Calculated properties

HSE gives a (112̄0) slab of ordered Ba₀.₅Sr₀.₅AgZn [P3̄m1] (d_slab = 9.2 Å) (remark: doubtful: it includes the strain energy of another functional's geometry) a surface energy of 0.59 J/m².

PET-OMat-S (machine-learned potential) predicts that the (11-20) surface of CsICl6 [R-3m] (10.0 Å film) has a surface energy of 0.01 J/m².